With DFT-PBE, we obtain for TiGe (P6₃mc) (on the lattice of SnGe) a second-order elastic constant C11 of 39.79 GPa, a second-order elastic constant C12 of 22.45 GPa, a second-order elastic constant C13 of 22.83 GPa, a second-order elastic constant C33 of 16.47 GPa and a second-order elastic constant C44 of 10.83 GPa. Calculations on Ru₃CaSr₂O₉ (P4/mmm) with r²SCAN+D3(BJ)-ATM yield a volume of 12.0 Å^3/atom.